First-principles data

At the PET-OMat-S (machine-learned potential) level, trigonal CdHgSSe (space group P3m1, No. 156) shows a c44 of 13.06 GPa, an isotropic Poisson ratio (VRH) of 0.356, a vL (polycrystal) of 3.282 km s⁻¹, a vt (polycrystal) of 1.550 km s⁻¹ and a Debye temperature from elastic constants of 170.2 K.